clean β-Si₃N₄(0001) slab, Cl atom (bonded to Si of the surface) of reacted BCl3 (split into BCl2 (on N and Si) and Cl (on Si)), coverage 0.67 × 10¹⁴ cm⁻²
functional: HSE06 ΔSCF on r2SCAN+rVV10 geometries
remark: not checked against measurements; the surface is metastable, as it has a lower form; other products may be lower
chemical shift ΔEb of the chlorine 2p3/2 binding energy relative to chlorine bonded to boron in BCl₃ vapour: -1.73 eV

e + Mo(C₆H₆)(CO)₃ → C₆H₆ + Mo(CO)₃+ + 2e (dissociative ionization, gas phase)
functional: B2GP-PLYP-D3(BJ)//ωB97X-D3(BJ)
remark: not checked against measurements
thermochemical onset at 0 K: 11.12 eV

AlN(0001) surface with three F atoms per four surface Al atoms, surface N atom (bonded to 4 Al; 2.2 Å below the surface's top heavy atom; one of 7 alike)
functional: r2SCAN ΔSCF on r2SCAN+rVV10 geometries
remark: its lab check passed, but had no case like this; the slab has an unscreened polarization field
binding energy Eb of the nitrogen 1s level with respect to the vacuum level on a scale anchored to one measured peak: 403.39 eV
N 1s core-level shift from the substrate line (final-state part only): 0.01 eV

CHOH* decomposition to HCO* + H* over Mo/N-terminated β-Mo₂N(001)
functional: harmonic transition-state theory on RPBE//rev-vdW-DF2
remark: the program warned about an electronic state
lg(k_fwd/s⁻¹) at 200 °C: 6.7
lg(k_fwd/s⁻¹) at 300 °C: 7.8
lg(k_fwd/s⁻¹) at 400 °C: 8.6

TiN(111), with a full layer of O in the places of the next N, and H on one O in three, MoOF4 adsorbed, 0.93 nm² cell
functional: RPBE//r2SCAN+rVV10
remark: not checked against measurements; crowded by its periodic images; the adsorbed molecule is an ion
energy of molecular adsorption, with negative values meaning bound: -0.49 eV

a-SiO₂ slab with 4.1 surface OH per nm², benzenethiol adsorbed, 1.45 nm² supercell, gas pressure 10 Pa
functional: transition-state theory on r2SCAN+rVV10
remark: not checked against measurements; one patch of a glass that a learned potential made; the slab has a lower form
log10 of the equilibrium fractional coverage by the intact molecule at 250 °C, ignoring reactions: -5.1

the gas-phase reaction SiH3(iPr) → SiH4 + propene
functional: transition-state theory on CCSD(T)//PBE0-D3(BJ)
remark: not checked against measurements
base-10 logarithm of the high-pressure limiting rate constant (in s⁻¹) at 200 °C: -24.3
base-10 logarithm of the high-pressure limiting rate constant (in s⁻¹) at 300 °C: -17.8
base-10 logarithm of the high-pressure limiting rate constant (in s⁻¹) at 400 °C: -13.2

Ti(OiPr)4 adsorbed on bare InP(110), intact molecule, surface coverage 0.51 nm^-2
functional: r2SCAN+rVV10
distortion energy of the surface on adsorption: 0.22 eV
energy cost of distorting the adsorbate from its free geometry to its adsorbed geometry: 0.62 eV
adsorbate-surface interaction energy E_int at the adsorbed geometry: -2.80 eV
E_ads,nl (nonlocal dispersion part of the adsorption energy): -0.81 eV

perovskite (SrTiO₃)_8 containing 7 substitutional Zr at Ti positions, one quasi-random supercell, stress: none, space group: P1̄, pseudocubic axes: a ≤ b ≤ c
functional: DFT-LDA
remark: the same calculation in PBEsol on the r2SCAN+rVV10 structure missed its lab check
optical dielectric constant ε_opt (E ∥ a): 4.82
optical dielectric constant along the b axis: 4.84
c-axis electronic dielectric constant: 4.86

solid Gd(C12H22NO2)3 (C12H22NO2 has SMILES CCC(C=C([O-])C(C)(C)C)=NCCOC), P1̄ molecular solid, 2 f.u. in each primitive cell, hypothetical packing borrowed from the analogous neodymium compound
functional: r2SCAN+rVV10//rev-vdW-DF2
remark: the same calculation in rev-vdW-DF2 missed its lab check on differences between like compounds
sublimation energy at 0 K without ZPE: 192.4 kJ mol⁻¹
ΔH_subl at 298 K (est., static energy less 2RT): 187.4 kJ mol⁻¹

adsorbed CH₃ on the Si-terminated (112) surface of tetragonal WSi₂, in-plane cell area 1.24 nm²
functional: optB88-vdW//rev-vdW-DF2
remark: not checked against measurements; the surface itself rearranges; may be far too high, as forms that rebuild the surface were set aside
mean adsorption energy per adsorbate at 10.5 per nm² (negative values mean binding): -1.96 eV

a free-standing (111) film of 5 cation layers cut from polar orthorhombic (Pca21) ZrO2, polar axis c, bare
functional: r2SCAN+rVV10
remark: not checked against measurements
polymorph energy of the bulk from which the slab was cut, measured from the monoclinic (P21/c) bulk: 34.8 meV per cation
vacuum level offset ΔE_vac (positive polar face minus negative polar face): -1.44 eV